With r2SCAN+rVV10, we obtain for neutral antisite cobalt on the sulfur sublattice (Co_S) in cobalt(II) sulfate (space group Pnma) (48-atom cell) (remark: not the ground state) a net spin moment of the cell of 27 μB and a largest spin moment on one atom of 2.763 μB.
With HSE06, we obtain for a vanadium atom occupying a titanium lattice site (site 2 of 2) in zirconium titanium chromium nitride Zr2Ti4CrN7 (space group I4/mmm) (12.5% V) (remark: not the ground state) a net spin moment of the cell of 6.309 μB and a largest spin moment on one atom of 2.573 μB.
Calculations on neutral hydrogen in an interstitial position (H_i) in MnB2SnO6 (space group R-3) (40-atom cell) with LDA yield a net spin moment of the cell of 19 μB and a largest spin moment on one atom of 4.784 μB.
Calculations on a cadmium atom occupying a gallium lattice site (Cd_Ga) (site 1 of 4) in Ga4AlP3As2 (space group R3m) (1 in 16) with PBEsol (remark: doubtful: the moment doesn't fit the electron count, so bands are partly filled on this k-mesh) yield a net spin moment of the cell of 0.556 μB and a largest spin moment on one atom of 0.084 μB.
Calculations on a silver atom occupying a zirconium lattice site (Ag_Zr) in Ruddlesden-Popper Ba2ZrO4 (1 in 5) with WC yield a net spin moment of the cell of 1 μB and a largest spin moment on one atom of 0.317 μB.
With LDA, we obtain for neutral antisite titanium on the silver sublattice (Ti_Ag) (site 2 of 2) in potassium silver titanium selenide K2Ag2TiSe4 (space group C222) (36-atom cell) a net spin moment of the cell of 1 μB and a largest spin moment on one atom of 0.458 μB.
With r2SCAN+rVV10, we obtain for a neutral vacancy on the bromine sublattice (V_Br) in lithium palladium bromide Li2PdBr6 (space group P-31m) (27-atom cell) a net spin moment of the cell of 1 μB and a largest spin moment on one atom of 0.445 μB.
With r2SCAN, we obtain for a neutral H interstitial in Cu2MnZrS4 (space group Fmm2) (32-atom cell) a net spin moment of the cell of 1 μB and a largest spin moment on one atom of 4.263 μB.
Calculations on Zr substituting for Lu (site 3 of 4) in Sr3Lu4O9 (space group R3) (1 in 8) with PBEsol yield a net spin moment of the cell of 1 μB and a largest spin moment on one atom of 0.056 μB.
With r2SCAN, we obtain for a chlorine atom occupying a sulfur lattice site (Cl_S) in Li2BaSiSSe3 (space group Cm) (1 in 8) a net spin moment of the cell of 1 μB and a largest spin moment on one atom of 0.312 μB.
With PBEsol, we obtain for a neutral vacancy on the fluorine sublattice (v_F) (site 2 of 3) in a sheet of MgV2O2F8 (26-atom cell) a net spin moment of the cell of 1 μB and a largest spin moment on one atom of 0.326 μB.
Calculations on a lutetium atom occupying a holmium lattice site (Lu_Ho) in Ho2CN2O2 (space group P-3m1) (1 in 8) with PBEsol yield a net spin moment of the cell of 28 μB and a largest spin moment on one atom of 3.853 μB.
Calculations on a gallium atom occupying an indium lattice site (Ga_In) (12-fold site) in intermetallic CeIrIn5 (space group P4/mmm) (1 in 20) with HSE12 (remark: doubtful) yield a net spin moment of the cell of 3.885 μB.
With PBEsol, we obtain for Co substituting for Rh in TiIr6Rh (space group Fm-3m) (1 in 4) (remark: doubtful) a net spin moment of the cell of 1.655 μB.
Calculations on a lead atom occupying an antimony lattice site (Pb_Sb) (site 2 of 2) in a sheet of InSbSe (1 in 12) with LDA yield a net spin moment of the cell of 1 μB and a largest spin moment on one atom of 0.200 μB.
With LAK, we obtain for a mercury atom occupying a silver lattice site (Hg_Ag) in Sr2AgO2Br (space group R-3m) (1 in 4) a net spin moment of the cell of 1 μB and a largest spin moment on one atom of 0.267 μB.
With WC, we obtain for neutral xenon in an interstitial position (Xe_i) in barium manganese zinc fluoride BaMnZnF6 (space group P312) (27-atom cell) a net spin moment of the cell of 15 μB and a largest spin moment on one atom of 4.072 μB.
With r2SCAN+rVV10, we obtain for Mg substituting for Si in CuSiO3 (space group Pmma) (25% Mg) (remark: not the ground state) a net spin moment of the cell of 2.006 μB and a largest spin moment on one atom of 0.383 μB.
Calculations on a neutral vacancy on the germanium sublattice (V_Ge) in Ti3Pt3GeSi2 (space group Imm2) (36-atom cell) with HISS (remark: doubtful) yield a net spin moment of the cell of 2 μB.
With PBEsol, we obtain for a tungsten atom occupying a magnesium lattice site (W_Mg) in alpha-magnesium nitride (1 in 24) a net spin moment of the cell of 1.926 μB and a largest spin moment on one atom of 0.688 μB.
With r2SCAN, we obtain for a nitrogen atom occupying an oxygen lattice site (N_O) (site 5 of 5) in lutetium pyrosilicate (space group P2_1/m) (1 in 28) a net spin moment of the cell of 1 μB and a largest spin moment on one atom of 0.591 μB.
Calculations on an arsenic atom occupying a tellurium lattice site (As_Te) (site 3 of 3) in a sheet of Sb4STe5 (1 in 10) with HSE06 (remark: doubtful) yield a net spin moment of the cell of 0.500 μB and a largest spin moment on one atom of 0.128 μB.
Calculations on a nitrogen atom occupying an oxygen lattice site (N_O) (site 4 of 4) in gadolinium bismuth oxide GdBiO3 (space group Cm) (16.7% N) with PBEsol+SOC yield a net spin moment of the cell of 14.9 μB, a largest spin moment on one atom of 6.736 μB and a largest orbital moment on one atom, in size of 0.019 μB.
With r2SCAN, we obtain for a neutral vacancy on the arsenic sublattice (V_As) (next to 2 Al and 2 In) in InAl3P2As2 (space group Amm2) (32-atom cell) a net spin moment of the cell of 0.999 μB and a largest spin moment on one atom of 0.080 μB.